{"formula": "KVO3", "sg": "Pnma", "measured": "KVO3 (orthorhombic, Pbcm): formation enthalpy -1170 kJ/mol", "xc": "r2SCAN", "ΔE_f [eV atom⁻¹]": -2.52}
{"formula": "monoclinic Ca₂IrSi₂", "sg": "C2/m", "xc": "r2SCAN", "ΔE_f [eV atom⁻¹]": -0.77}
{"formula": "tetragonal NaBaInSb₂", "sg": "I4̄m2", "xc": "r2SCAN+rVV10", "ΔE_f [eV atom⁻¹]": -0.74}
{"formula": "hexagonal TaMnB₄", "sg": "P6/mmm", "xc": "r2SCAN", "ΔE_f [eV atom⁻¹]": -0.52}